Computed values

Task: estimate the GGA-PBEsol result for Ni₅GaP (#123) (remark: without LO-TO splitting).
Answer: highest optical phonon frequency at Γ 408 cm⁻¹

Q: What does PET-OMAD-S (machine-learned potential) give for La3Rh4Sn4 (Immm) (remark: doubtful: it relaxed to a cell whose proportions differ from the given one's by over 8%; without LO-TO splitting)?
A: The highest optical phonon frequency at Γ is 214 cm⁻¹.

Q: What does GAM give for hafnon (HfSiO₄) (+1% uniaxial strain along [001], other dimensions held) (remark: doubtful)?
A: The electron band mass is 3.55 m0.

Task: estimate the HSE result for Sr₂Bi₂O₂Se₃ (#12) (-3% biaxial strain in the (001) plane).
Answer: d_max from Sr to its first coordination shell 2.509 Å and lattice strain perpendicular to the (001) planes 1.974 %

Q: What does DFT-LDA give for Mn2ClI5 (Amm2)?
A: The net spin moment is 1.0 μB per atom.

Q: What does TPSS give for Rb₂AsGeH (#11) (on the lattice of Rb2AsSnH) (remark: doubtful: the gap is so narrow that the bands may be crossed or inverted)?
A: The calculated VBM–CBM gap is 0.0 eV.

Task: estimate the GW (G0W0 from r2SCAN) result for MgHg₂Zn₃Te₆ (#156).
Answer: calculated Eg (direct) 1.204 eV

Task: estimate the SevenNet-0 (machine-learned potential) result for TaMo₇ (#123) (-0.8% uniaxial strain along [110]).
Answer: elastic strain energy 0.398 meV atom⁻¹ and uniaxial stress (tension positive) -0.970 GPa

Task: estimate the HSE12s result for a freestanding sheet of MgCl₂ (+1% biaxial strain in its plane).
Answer: calculated Eg (direct) 7.620 eV, elastic strain energy 1.206 meV atom⁻¹ and average in-plane stress (tensile positive) 0.518 N/m

Task: estimate the rev-vdW-DF2 result for AuBi2S3F (P21/m) (remark: doubtful: it includes the strain energy of another functional's geometry).
Answer: enthalpy of formation -0.6 eV/atom

Q: What does GGA-PBEsol give for LiAlTe2 (I-42d)?
A: The orientationally averaged effective hole mass (harmonic average) is 0.413 m0.

Q: What does SevenNet-l3i5 (machine-learned potential) give for Pb2NbIrO6 (Fm-3m) (remark: without LO-TO splitting)?
A: The highest optical phonon frequency at Γ is 780 cm⁻¹.

Task: estimate the vdW-DF-C09 result for ZrGaNi₆ (#123) (remark: doubtful: it includes the strain energy of another functional's geometry).
Answer: enthalpy of formation -0.4 eV/atom

Q: What does DFT-LDA give for SnSeO (#144) (+0.5% biaxial strain in the (0001) plane)?
A: The electron band mass is 0.27 m0.

Q: What does GGA-PBEsol give for Cr₂FeGaN (#123) (-1.2% biaxial strain in the (001) plane)?
A: The length of lattice vector a is 3.718 Å, the unit-cell edge length c is 3.770 Å, the density ρ is 7.761 g cm⁻³, the mean distance to the closest neighbouring atom is 2.018 Å, the shortest N–X distance (X in the first shell) is 1.859 Å and the d_max from N to its first coordination shell is 1.885 Å.

Task: estimate the r2SCAN+D3(BJ) result for CO (#62).
Answer: average volume per atom 20 Å3/atom

Task: estimate the GGA-PBEsol result for NiAs-type ScTe (#194) (-0.5% biaxial strain in the (10-10) plane).
Answer: density of states within about 0.2 eV of the Fermi energy 0.783 states/eV per atom, elastic strain energy 0.533 meV atom⁻¹ and average in-plane stress (tensile positive) -0.624 GPa

Task: estimate the r2SCAN+D4 result for MgZn3Se4 (P3m1).
Answer: orientationally averaged effective hole mass (harmonic average) 0.381 m0

Q: What does GGA-PBEsol give for CrVNbN3 (I4mm) (on the lattice of CrTiNbN3) (remark: doubtful)?
A: The density of states within about 0.2 eV of the Fermi energy is 0.645 states/eV per atom, the spin polarization around the Fermi energy is -15.35 %, the largest single-site spin moment (m_max) is 2.199 Bohr magnetons, the magneto-crystalline anisotropy energy per atom (positive values indicate an easy axis) is 0.002 meV atom⁻¹, the Ku is 0.038 MJ/m³ and the M_orb for the most magnetic atomic species is -0.035 Bohr magnetons.

Task: estimate the WC result for Zr₄N₃ (#12).
Answer: density of states within about 0.2 eV of the Fermi energy 0.378 states/eV per atom

Task: estimate the HSE result for V2Mn4GeSi (P4/mmm).
Answer: density of states within about 0.2 eV of the Fermi energy 0.583 states/eV per atom, GH 125.7 GPa, Young's modulus (Voigt–Reuss–Hill average) 325.2 GPa, elastic constant C11 434.9 GPa, elastic constant C12 165.0 GPa and elastic constant C13 175.8 GPa

Q: What does HISS+SOC give for MoPtAl (#65) (remark: doubtful: it relaxed to a cell whose proportions differ from the given one's by over 8%)?
A: The calculated VBM–CBM gap is 0.0 eV.

Task: estimate the MS-B86bl result for MoCo₅Pt₆ (#71) (at 6 GPa).
Answer: net spin moment 0.8 μB per atom

Q: What does r²SCAN give for Pb₂ZnGe₂O₇ (#113)?
A: The density ρ is 6.681 g cm⁻³, the mean distance to the closest neighbouring atom is 1.869 Å, the length of lattice vector a is 8.223 Å, the unit-cell edge length c is 5.419 Å and the ⟨d⟩ from the Pb site to its 8 NNs is 2.760 Å.

Q: What does PET-MAD-S 1.6+D3(BJ) (machine-learned potential) give for MgY2Se4 (Fmm2) (remark: doubtful: a label or description may not fit the structure that was computed)?
A: The ΔE relative to the I-4 configuration is -188.2 meV atom⁻¹.

Q: What does PET-MAD-S 1.6 (machine-learned potential) give for MgLuPd₄In₂ (#166) (+1.5% uniaxial strain along [0001], other dimensions held)?
A: The elastic strain energy is 2.185 meV atom⁻¹ and the uniaxial stress (tension positive) is 2.603 GPa.

Task: estimate the GGA-PBEsol result for Sc4LiZnGa2 (P4/mmm).
Answer: average volume per atom 18 Å3/atom

Q: What does r²SCAN give for UCo₅Si₃ (#123) (+2.25% biaxial strain in the (001) plane) (remark: doubtful)?
A: The density of states within about 0.2 eV of the Fermi energy is 0.497 states/eV per atom, the spin polarization around the Fermi energy is -5.93 %, the largest single-site spin moment (m_max) is 2.254 Bohr magnetons, the elastic strain energy is 11.76 meV atom⁻¹ and the average in-plane stress (tensile positive) is 6.359 GPa.

Q: What does r²SCAN give for Hf₂InO (#194)?
A: The average volume per atom is 17 Å3/atom.

Q: What does PET-OMAD-S (machine-learned potential) give for BiAsSe (Pnma)?
A: The enthalpy of formation is -0.2 eV/atom.

Task: estimate the GGA-PBEsol result for In₂Ga₃As₂Sb₃ (#160).
Answer: enthalpy of formation -0.1 eV/atom

Task: estimate the HSE result for Li₂Al₂SeS₃ (#38) (P1 order with 50% unlike pairs).
Answer: calculated VBM–CBM gap 1.8 eV